DFT results

formula  space group  theory  remark  directional harmonic mean hole mass ⟨1/mh*⟩⁻¹ [mₑ]
Co2P2SeS  P21, no. 4  DFT (r2SCAN)  doubtful  0.454
Cs2CaI3Cl  Immm, no. 71  DFT (LDA)  doubtful  1.200